Computed values

At the PBEsol ΔSCF on HSE06 geometries level, a Si atom (bonded to 3 Si at 2.37 to 2.38 Å; 3.8 Å from the defect's centre; 1.7 Å into the Si0.75Ge0.25 from the interface) at a Si vacancy (charge 0; 2.0 Å into the Si0.75Ge0.25 from the interface) in a stack of SiO$_2$ on the (001) surface of Si$_{0.75}$Ge$_{0.25}$ constrained in plane to the silicon lattice (remark: atoms' shifts narrowly missed their lab check; one small model of the interface; the alloy is an ordered stand-in; atoms move off their sites; the frozen core made Si's shifts 12% too large in test molecules) shows a core-level Si 2p binding-energy shift (relative to the same atom without the defect) of -0.64 eV, an initial-state part of the Si 2p shift (relative to the same atom without the defect) of -0.48 eV and a final-state (screening) part of the Si 2p shift (relative to the same atom without the defect) of -0.16 eV.
According to RPBE on rescaled PBEsol geometries, CoSi$_2$(597) (structure: fluorite (C1), reconstruction: none, vicinal to: (111), terrace termination: full Si-Co-Si layer, edge termination: third lowest in PBEsol energy at mid-range μ, least coordinated atom: Co (CN 4), Si deficiency relative to bulk and terraces: 1 per period) (remark: not checked against measurements) has a work function of 4.66 eV.
At the r²SCAN+rVV10//rev-vdW-DF2 level, the reaction Rh(MeCp)(chd)(g) + 12 O2(g) → Rh(s) + 12 CO2(g) + 15/2 H2(g) (chd: 1,3-cyclohexadiene) (remark: this method missed its lab check, putting depositions too far uphill) shows an electronic reaction energy of -46.40 eV, a reaction free energy with each gas at 1 bar (200 °C) of -50.88 eV, a reaction free energy with each gas at 1 bar (300 °C) of -51.60 eV and a reaction free energy with each gas at 1 bar (400 °C) of -52.35 eV.
According to r2SCAN meta-GGA, a Cd–Se defect pair (Cd$_{\mathrm{In}}$–Se$_{\mathrm{P}}$) in zincblende InP (F$\bar{4}$3m) (charge 0, atom: In with 3 P at 2.54 Å and 1 Se at 2.68 Å, 2.7 Å from the defect) has a Bader charge of In (ground state) of 0.85 e and a change in the Bader charge of In (from the perfect crystal) of 0.03 e.
At the r2SCAN meta-GGA level, a Zn atom (bonded to 4 O; 3.73 Å from the defect) at an O vacancy with one H 2.2 Å away (charge -1; as H on metal; the missing O was bonded to 2 Ga and 2 Zn; the metals nearest to the vacant site are Ga at 1.4 Å, Ga at 1.6 Å, Zn at 2.1 Å, Zn at 2.6 Å and Zn at 2.7 Å) in amorphous Ga-Zn oxide (Ga:Zn = 1:1) (remark: not checked against measurements; a learned potential made the glass; metals trap two of the electrons; without the cell's charged background, about 0.2 eV higher per unit of positive charge; with the core hole its sign may differ) shows an initial-state Zn 1s binding-energy shift (relative to its element's mean in the defect-free film) of -0.05 eV and an initial-state Zn 1s binding-energy shift (relative to the same atom without the defect) of -0.10 eV.
According to r²SCAN+rVV10, the band of the N-H stretch of weakly hydrogen-bonded NH bonded to two Si (one mode per cell) at the reacting site after the step Ru(dmbd)(CO)3 → Ru(dmbd)(CO)2* + CO (dmbd = 2,3-dimethylbutadiene) on β-phase Si$_3$N$_4$ (0001) surface with areal densities of 6.0 NH$_2$/nm² and 6.0 NH/nm² (lateral cell size 1.5 nm²) (remark: such values missed their lab check in r2SCAN+rVV10; the product may have lower forms) has a harmonic wavenumber of 3453 cm-1 and a harmonic wavenumber with D in place of H of 2523 cm-1.
At the harmonic transition-state theory on r²SCAN+rVV10//rev-vdW-DF2 level, CH$_3$CH(CH$_3$)OH* → CH$_3$CH(CH$_3$)O* + H* on Ru(0001) with 1.9 chd per nm² (1.59 nm² cell, chd: 1,3-cyclohexadiene) (remark: the same calculation in rev-vdW-DF2 missed its lab check on clean surfaces' barriers; may be too fast, as any rise to the separated fragments isn't counted) shows a log10 of the forward rate constant in s⁻¹ (200 °C) of 11.3, a log10 of the forward rate constant in s⁻¹ (300 °C) of 11.6 and a log10 of the forward rate constant in s⁻¹ (400 °C) of 11.8.
According to r2SCAN meta-GGA, the 36 Ga atoms in amorphous In-Ga-Zn-O (In:Ga:Zn = 2:3:1) (melt-quench model no. 5, without defects) (remark: such values missed their lab check; a learned potential made the glass) has a mean size of the quadrupole coupling C_Q of ⁷¹Ga (over all) of 14.7 MHz, a mean size of the quadrupole coupling C_Q of ⁷¹Ga (over the 23 bonded to 4 O) of 14.6 MHz and a mean size of the quadrupole coupling C_Q of ⁷¹Ga (over the 13 bonded to 5 O) of 15.0 MHz.
At the HISS level, a C–Li defect pair (C$_{\mathrm{O}}$–Li$_{\mathrm{i}}$) in α-quartz SiO$_2$ (spin magnetic moments of 0 and 1 μB in charge states +3 and +2, respectively) (remark: the same atoms are lower as another defect; one charge is never the lowest (negative U); the pair isn't bound at some charges; an unsure charge correction; this method missed its lab check) shows a transition level above valence band (+3/+2) of 2.03 eV and a transition level below conduction band (+3/+2) of 6.95 eV.
According to rev-vdW-DF2, the reaction AlCl2* + CuCl* → AlCl3* + Cu* on Al/Cu-terminated η2-CuAl(001) (axes b < c < a) (remark: this method puts whole depositions too far uphill) has a reaction energy (each species adsorbed separately) of 0.07 eV.
According to r²SCAN ΔSCF, an O atom (bonded to 1 Si at 1.60 Å and 1 Al at 1.72 Å with an angle of 123°; bonded to the added Al; 4.2 Å into the amorphous SiO2 from the electrode's outer plane) at Al on Si's site (3.0 Å into the amorphous SiO2 from the electrode's outer plane) in a stack of amorphous SiO$_2$ film with W(110) top and bottom electrodes and 1.8 × 10¹⁴ cm⁻² of extra oxygen (remark: atoms' shifts narrowly missed their lab check; one small model of the interface; the stack has a lower, rebuilt form; includes a wider rearrangement of the stack; the oxide's binding energies are probably too high) has a core-level O 1s binding energy (from the Fermi level, calibrated to one measured line) of 531.33 eV.
According to GGA-PBEsol, the band of the antisymmetric Si-C stretch of CH3 bonded to Si (mixed with the rock of CH3 bonded to Si; 2 modes per cell) at the reacting site after the step Si-H* + SiMe3(NMe2) → Si-SiMe3* + HNMe2 on Si$_{0.5}$Ge$_{0.5}$(100)-(2×1) at 1 ML H coverage (one H on each dimer atom) (lateral cell size 1.2 nm²) (remark: not checked against measurements; one random arrangement of the alloy; the product may have lower forms; rough, from few k-points) has an infrared intensity (per cell, summed over both in-plane directions) of 17 km/mol.
According to HISS, N on O's site near the interface of amorphous SiO$_2$ on amorphous InGaZnO$_4$ (model 2) (at a depth of 6.4 Å in amorphous InGaZnO$_4$ from interface 1) (remark: one site in one model; includes a wider rearrangement of the stack; an unsure charge correction; the same calculation in HSE06 missed its lab check) has a transition level above valence band of amorphous InGaZnO4 (+5/+4) of 1.26 eV.
At the PBEsol ΔSCF on HSE06 geometries level, a Hf atom (bonded to 1 H at 1.90 Å and 7 O at 2.02 to 2.54 Å; bonded to the added H; 0.8 Å into the orthorhombic Hf0.5Zr0.5O2 from the interface) at an O vacancy with added 2 H (charge 0; 0.9 Å into the orthorhombic Hf0.5Zr0.5O2 from the interface) in a stack of o-Hf$_{0.5}$Zr$_{0.5}$O$_2$(100) on a-SiO$_2$ (remark: atoms' shifts narrowly missed their lab check; one small model of the interface; the alloy is an ordered stand-in; the frozen core made Hf's shifts 21% too large in test molecules) shows a core-level Hf 4f binding-energy shift (relative to the same atom without the defect) of 0.04 eV, an initial-state part of the Hf 4f shift (relative to the same atom without the defect) of 0.20 eV and a final-state (screening) part of the Hf 4f shift (relative to the same atom without the defect) of -0.16 eV.
According to HSE06 hybrid DFT, a Si–Zr defect pair (Si$_{\mathrm{Al}}$–Zr$_{\mathrm{Al}}$) in w-AlN (minimum-energy configuration at every charge state) (remark: the pair may not be bound; not checked against measurements) has a transition level above valence band (+2/+1) of 3.90 eV, a pressure coefficient of the transition level's height above the valence band (+2/+1) of 4 meV/GPa and a pressure coefficient of the transition level's depth below the conduction band (+2/+1) of 40 meV/GPa.
According to ωB97X-D3(BJ), the transition state of the gas-phase ligand exchange Rh(hfac)(CO)2 + BH3 → RhH(CO)2 + BH2OC(CF3)(CHC(CF3)(O)) (singlet path, step 2 of 2; hfac: hexafluoroacetylacetonate) has a B-O distance (bond that the reaction forms) of 1.49 Å and a B-O Mayer bond order (bond that the reaction forms) of 0.85.
At the TASK level, a single arsenic vacancy near the interface of fully strained In$_{0.5}$Ga$_{0.5}$As on (001)-oriented InP (6.6 Å deep in In$_{0.5}$Ga$_{0.5}$As from interface 1, site coordinated by 2 Ga and 2 In) (remark: one site in one model; a metastable level in HSE06; the same calculation in HSE06 missed its lab check) shows a transition level above valence band of In0.5Ga0.5As (+1/0) of 0.68 eV.
At the r2SCAN meta-GGA level, an O–P defect pair (O$_{\mathrm{Se}}$–P$_{\mathrm{Se}}$) in 2H-WSe$_2$ (2H polytype, at the measured lattice, charge 0, C1 symmetry, atom: the defect's O, with 3 W as neighbours) shows a single-atom (Einstein) wavenumber (stiffest axis, with all other atoms held) of 510 cm-1, a single-atom (Einstein) wavenumber (middle axis, with all other atoms held) of 483 cm-1 and a single-atom (Einstein) wavenumber (softest axis, with all other atoms held) of 475 cm-1.
According to rev-vdW-DF2//r²SCAN+rVV10, the reaction HCl(g) → HCl(surface, split or whole) on H-terminated Ge(110) (one H per top Ge atom) with 2.2 HCl per nm² adsorbed (lateral cell area of 1.36 nm²) (remark: r2SCAN+rVV10 missed its lab check on metals; a rebuilt layer, which a real surface needn't reach) has a mean reaction energy (from zero up to this coverage) of -0.32 eV and a mean reaction energy (from 1.5 per nm² up to this coverage) of -0.41 eV.
According to r2SCAN meta-GGA, an O atom (bonded to 1 In and 2 Zn; 3.28 Å from the defect) at an O vacancy with one H 3.2 Å away (charge -1; as H on metal; the missing O was bonded to 4 Zn; the metals nearest to the vacant site are Zn at 1.5 Å, Zn at 1.6 Å, Zn at 2.0 Å, Zn at 2.7 Å and Zn at 3.2 Å) in amorphous oxide of In and Zn in the atomic ratio 1:3 (remark: such values missed their lab check; a learned potential made the glass; it may ionize in a larger cell; metals trap two of the electrons, and in HSE06 such forms are almost never as stable as charge +1) has a quadrupole coupling C_Q of ¹⁷O of 5.40 MHz and a field-gradient asymmetry η of 0.32.
According to r²SCAN on r²SCAN+rVV10 geometries, the reaction Se-Se + HCl → Se-Cl + H-Se of one molecule with one Se-Se bond in a-GeSe$_2$ (minimum over the sampled bonds of this type) (remark: barely checked against measurements; a learned potential made the glass; probably about 0.2 eV too low, to judge by coupled cluster on molecules; the attacked bond doesn't fully break) has a transition-state energy (relative to the free gas and the empty glass) of 1.22 eV.
According to HISS, a vacancy–H defect pair (V$_{\mathrm{O}}$–H$_{\mathrm{i}}$) in monoclinic HfO$_2$ (P2$_1$/c) (on O bonded to 4 Hf at 2.20 Å on average, magnetization 1 μB per cell at charge 0 and 0 μB per cell at charge -1, not the lowest-energy form at charge 0) (remark: one charge is never the lowest (negative U); this method missed its lab check) has a transition level above valence band (0/-1) of 5.49 eV and a transition level below conduction band (0/-1) of 1.08 eV.
At the RPBE-D3//r²SCAN+rVV10 level, Hf(NEtMe)4 adsorbed on hydroxylated β-Ga2O3(010), with 5.8 terminal OH and 5.8 bridging OH per nm² (coverage 0.49 per nm², reacted: HfC12H34N4 (with H2 from the surface, on O)) (remark: not checked against measurements; other products may be lower) shows a reactive adsorption energy from the gas (negative if exothermic) of -2.78 eV.
According to HSE06 ΔSCF on r²SCAN geometries, an In atom (neighbours O at 2.07, 2.12, 2.25, 2.25 and 2.35 Å; nearest metal Ga at 3.24 Å; 3.9 Å from the defect) at an O vacancy (charge +2; the missing O was bonded to 2 In and 1 Ga; nearest metals Ga at 2.0 Å, In at 2.5 Å, In at 3.0 Å, In at 3.2 Å and Ga at 3.4 Å) in amorphous oxide of In and Ga in the atomic ratio 3:1 (remark: not checked against measurements; a learned potential made the glass; includes a lasting rearrangement of the glass; without the cell's charged background, about 0.2 eV higher per unit of positive charge) has a core-level In 3d binding-energy shift (relative to its element's mean in the defect-free film) of 0.50 eV.
According to RPBE, an adsorbed V monomer on clean NiSi(010) (Miller indices referred to the Pnma cell with shortest edge b) (remark: the same calculation in r2SCAN+rVV10 missed its lab check on barriers; the adatom is metastable, as it's lower once it enters or rearranges the surface; probably depends on the cell's size; functionals disagree on its spin; the thin slab distorts; the surface is metastable, as it has a lower form) has a hopping diffusion barrier in the easiest direction of 1.308 eV and a hopping diffusion barrier in the second easiest direction of 1.909 eV.
At the r2SCAN meta-GGA level, Zn interstitial migration in Zr (P6$_3$/mmc) (remark: not checked against measurements; a lower path may be missing; activation energies built on it missed their lab check) shows a migration barrier (in all three dimensions) of 0.26 eV.
According to HSE06 on r²SCAN geometries, an O atom (bonded to 2 Ga and 1 Zn; 3.02 Å from the defect) at interstitial H (charge +1; as a hydroxyl; nearest metals Ga at 2.3 Å, Zn at 2.5 Å, Zn at 2.5 Å, Ga at 2.9 Å and Ga at 3.1 Å) in amorphous oxide of Ga and Zn in the atomic ratio 2:1 (remark: such values missed their lab check; a learned potential made the glass) has a quadrupole coupling C_Q of ¹⁷O of 5.44 MHz.
According to r²SCAN+rVV10//rev-vdW-DF2, the reaction Ti(C6H6)2(g) + SiH3N(CH3)2(g) → TiSi(s) + 2 C6H6(g) + CH3NCH2(g) + 2 H2(g) (remark: this method missed its lab check, putting depositions too far uphill) has an electronic reaction energy of 0.03 eV, a reaction free energy with each gas at 1 bar (200 °C) of -1.96 eV, a reaction free energy with each gas at 1 bar (300 °C) of -2.33 eV and a reaction free energy with each gas at 1 bar (400 °C) of -2.70 eV.
According to HSE06 hybrid DFT, chlorine interstitial defect in amorphous In-Ga-Zn oxide of metal composition In:Ga:Zn = 1:2:1 (averaged over sites) (remark: a learned potential made the glass; not checked against measurements; a lower hop is often missed; one hop doesn't show how mobile it is) has a lowest single-hop barrier (charge -1, Cl moves to another place) of 1.30 eV.
According to HSE06 on r²SCAN geometries, a Zn atom (bonded to 4 O; 2.74 Å from the defect) at interstitial H (charge +1; as a hydroxyl; nearest metals In at 2.6 Å, In at 2.6 Å, In at 2.6 Å, Zn at 2.7 Å and Zn at 3.0 Å) in amorphous InGaZnO$_4$ generated with a cooling rate of 3 K/ps (remark: such values missed their lab check; a learned potential made the glass) has a quadrupole coupling C_Q of ⁶⁷Zn of 19.4 MHz.
According to r²SCAN+rVV10, Mg,W-codoped polar orthorhombic ZrO$_2$ (Pca2₁) with 6.25% Mg and 6.25% W on the cation sites (relaxed lattice parameters and positions (zero stress), one Zr$_{28}$Mg$_2$W$_2$O$_{64}$ SQS, no configurational averaging) (remark: not checked against measurements) has a calculated band gap (counting any defect levels) of 2.98 eV.
According to HSE06 on r²SCAN+rVV10 geometries, ZB AlN:Mg (Mg on 6.25% of cation sites, compensating V_N on 2.08% of N sites) (relaxed lattice parameters and positions (zero stress), one Al$_{45}$Mg$_3$N$_{47}$ SQS, no configurational averaging) (remark: not checked against measurements) has an energy relative to the wurtzite phase of 50.1 meV per formula unit.